Calculated properties

compound & functional & formation energy [eV per atom] \\
\hline
cadmium thiogallate (CdGa$_2$S$_4$) & r²SCAN & -0.9 \\